Calculated properties

| formula | space group | functional | ε<sub>2</sub>^inter(0.5 eV) | ε<sub>2</sub>^inter(0.75 eV) | ε<sub>2</sub>^inter(1 eV) | ε<sub>2</sub>^inter(1.25 eV) | ε<sub>2</sub>^inter(1.5 eV) | ε<sub>2</sub>^inter(2 eV) |
|---|---|---|---|---|---|---|---|---|
| BaYbPBr | #160 | r2SCAN+rVV10 | 9.2 | 5.0 | 3.6 | 2.1 | 1.6 | 2.3 |